Simulation summary

| Compound | Symmetry | Functional | Result |
|---|---|---|---|
| Hf$_6$PdTe$_2$ | P$\bar{6}$2m, No. 189 | r2SCAN | D(E$_F$) with spin-orbit interaction 0.50 per eV per atom |
| SbTe$_3$ | Pmmm, No. 47 | r2SCAN+rVV10 | D(E$_F$) with spin-orbit interaction 0.55 per eV per atom |
| La$_{12}$Co$_5$Pt | C2/m, No. 12 | r2SCAN+rVV10 | D(E$_F$) with spin-orbit interaction 0.93 per eV per atom; cohesive energy E$_c$ including the spin-orbit interaction 4.50 eV/atom |
| CaAgAu$_2$ | Cmcm, No. 63 | r2SCAN | D(E$_F$) with spin-orbit interaction 0.29 per eV per atom |
| Sn$_6$AsTe$_3$S$_2$ | C2/m, No. 12 | r2SCAN+rVV10 | D(E$_F$) with spin-orbit interaction 0.30 per eV per atom |
| Ta4GeC2Sb | P-6m2 | r2SCAN | D(E$_F$) with spin-orbit interaction 0.40 per eV per atom |
| La$_6$Ge$_2$PTe$_3$ | C2/m, No. 12 | r2SCAN+rVV10 | D(E$_F$) with spin-orbit interaction 0.24 per eV per atom |
| LaNiCuGaSn | P4/nmm, No. 129 | r2SCAN | D(E$_F$) with spin-orbit interaction 0.59 per eV per atom |